DFT results

MoSn15Ge16Si31As (P1, no. 1) by DFT (r2SCAN) => heat of formation 0.1 eV per atom
Ba23Sr6BeO30 (P1, no. 1) by PBE0 => heat of formation -2.6 eV per atom